{"compound": "Tl3NbO4", "space_group": "Imm2, No. 44", "system": "under an applied pressure of 2 GPa", "method": "DFT-r2SCAN", "atomic volume [Å3/atom]": 20}